Within MACE-MPA-0 (machine-learned potential), MgScRuCu [F-43m] is found to have an incompressibility of 113 GPa.

Within PET-OMat-S (machine-learned potential), FeTaF6 [Fm-3m] is found to have an incompressibility of 76 GPa.

ZrGaInAl [Pmmm] was studied in PET-MAD-S 1.6 (machine-learned potential) (remark: doubtful: it relaxed to a cell whose proportions differ from the given one's by over 8%), where its incompressibility equals 85 GPa.

BaScMg2In2 [P-3m1] was studied in PET-OMat-S (machine-learned potential), where its incompressibility equals 33 GPa.

Within MACE-MPA-0 (machine-learned potential), MgYNO [P4/mmm] is found to have an incompressibility of 155 GPa.

Within PBEsol, In2B3P5 [Imm2] is found to have an incompressibility of 96 GPa.

Within LDA, ZnNbF6 [P312] is found to have an incompressibility of 64 GPa.

Within PET-OMAD-S (machine-learned potential), TaNb2Ga [P4/mmm] is found to have an incompressibility of 159 GPa.